Task: estimate the PET-OMat-S (machine-learned potential) result for Hf2VMoN2 in Amm2.
Answer: formation energy per atom -1.0 eV/atom

Task: estimate the TASK result for stannite Ag2ZnSiSe4 in I-42m.
Answer: calculated direct gap Eg,dir 1.736 eV

Q: What does DFT (PBEsol) give for tetragonal CsRbCa2Sb2 in P4mm, tetragonal (remark: doubtful)?
A: The me* is 0.59 m₀.

Task: estimate the r2SCAN meta-GGA result for theta-Al2O3 in C2/m (+3.6% uniaxial strain along [100]).
Answer: calculated direct gap Eg,dir 5.666 eV
In experiments on unstrained Al2O3 (hR10, R-3c), the band gap is 8.7 eV (ceramic, >99% purity).

Task: estimate the DFT (PBEsol) result for orthorhombic LaCoIr in Imma, orthorhombic (at 20 GPa).
Answer: average DOS within approximately ±0.2 eV of the Fermi level 0.913 states/eV per atom

Q: What does HSE06 hybrid DFT give for PbSnS2 in Amm2 (+0.5% biaxial strain in the (001) plane)?
A: The me* is 0.21 m₀.

Task: estimate the rVV10 result for C14H12N2Se4 in P-1 (at 2 GPa) (remark: doubtful: the gap is so narrow that the bands may be inverted).
Answer: directionally averaged hole effective mass (harmonic mean) 1.968 m₀

Q: What does r2SCAN meta-GGA give for hexagonal ScNi6Zn in P-6m2, hexagonal?
A: The average DOS within approximately ±0.2 eV of the Fermi level is 0.809 states/eV per atom, the spin polarization around the Fermi energy is -63.40 % and the maximum site-projected spin moment is 0.392 μB.

Task: estimate the DFT (PBEsol) result for tetragonal BaCuTeF in P4/nmm, tetragonal (at the lattice parameters of BaCuSeF) (remark: without LO-TO splitting).
Answer: highest phonon wavenumber at q = 0 (without LO–TO splitting) 291 cm⁻¹

Q: What does HSE06 hybrid DFT give for PrScOS2 in P4/nmm?
A: The net magnetization is 0.4 μB per atom.

Q: What does r2SCAN meta-GGA give for monoclinic CaSnZn2O4 in P2/m, monoclinic?
A: The directionally averaged hole effective mass (harmonic mean) is 0.501 m₀.

Q: What does MS0 give for orthorhombic MgInCl5 in Immm, orthorhombic?
A: The median energy of optical transitions is 9.507 eV.

Task: estimate the SevenNet-0 (machine-learned potential) result for trigonal RuMo4Ni in P3m1, trigonal.
Answer: lowest ω_opt(Γ) (< 0 if imaginary) -31.30 cm⁻¹

Task: estimate the PBEsol+D3 result for triclinic C8H6N2O2S4 in P-1, triclinic (at 1.5 GPa).
Answer: calculated direct gap Eg,dir 0.998 eV

Task: estimate the r2SCAN-L result for rhombohedral In2Al5Sb6As in R3m, rhombohedral.
Answer: average volume per atom 30 Å³/atom

Q: What does r2SCAN meta-GGA give for rhombohedral Ga3Al5PAs7 in R3m, rhombohedral (at 4.5 GPa)?
A: The average volume per atom is 21 Å³/atom.